Calculated properties

According to PET-OMat-S (machine-learned potential), BaAgZn2 (R-3m) has a modulus of rigidity (Hill average) of 11.61 GPa, a Young's modulus (Voigt–Reuss–Hill average) of 31.50 GPa, an elastic stiffness c11 of 75.48 GPa, an elastic stiffness c12 of 41.72 GPa, an elastic stiffness c13 of 11.87 GPa and an elastic stiffness c33 of 59.02 GPa.